According to rev-vdW-DF2, NHN adsorbed on the Ir(111) surface has a d(N_ads–Ir_surf), shortest of 1.97 Å, a N–N bond distance in the adsorbate of 1.25 Å and a r(N–H) within the adsorbate of 1.03 Å.